DFT results

1. rhombohedral GePb4C5 (R3m, no. 160): optB88-vdW atomic volume 17.6 Å³/atom
2. Cs4RhCuC4 (P-3m1), +3% biaxial strain in the (11-20) plane: PBEsol (remark: doubtful) electron effective mass m* 0.57 m_e
3. monoclinic WMoGeSi3 (Cm, no. 8), under uniaxial strain of +4.5% in the [100] direction, other dimensions fixed: PBEsol average nearest-neighbor distance 2.616 Å, minimum first-shell distance around Ge 2.663 Å, maximum first-shell Ge–neighbour separation r_max 2.744 Å
4. tetragonal KBa4Bi3O (I4/mcm, no. 140): SevenNet-0 (machine-learned potential) elastic stiffness constant C44 12.12 GPa, νH 0.280, isotropic aggregate VP 2.616 km s⁻¹, polycrystalline transverse sound velocity 1.446 km s⁻¹, Debye temperature from elastic constants 140.5 K
5. tetragonal Cs2GeBrI5 (I4mm, no. 107): PET-OMAD-S (machine-learned potential) lowest Γ-point phonon frequency excluding acoustic modes (imaginary reported as negative) 20.32 1/cm
6. cubic PbTiO3 (Pm-3m, no. 221), relaxed from Pmmm: PBE ΔE relative to P4mm 38.54 meV atom⁻¹
7. monoclinic HfWO5 (Pm, no. 6): revTPSS (remark: doubtful: it includes the strain energy of another functional's geometry) E_f -2.52 eV/atom
8. monoclinic Mg2Zn2SSe3 (Pm, no. 6): PBEsol atomic volume 23.4 Å³/atom
9. cubic WTe2 (Pa-3, no. 205): AM05 atomic volume 23.9 Å³/atom
10. GaAl4As4Sb (R3m), -0.8% biaxial strain in the (0001) plane: GFN1-xTB (tight binding) atomic volume 22.6 Å³/atom
11. GeSnS2Se2, sheet, -1.2% uniaxial strain along a shortest lattice vector: r2SCAN calculated Eg^dir 0.894 eV
12. orthorhombic Zn4S3Se (Cmmm, no. 65): PBEsol ρ_calc 5.502 g/cm^3, average nearest-neighbor distance 2.524 Å, a 7.211 Å, lattice constant b 10.19 Å, c-axis lattice parameter 3.588 Å, mean distance d_avg of the 6 nearest atoms from the Zn site 2.545 Å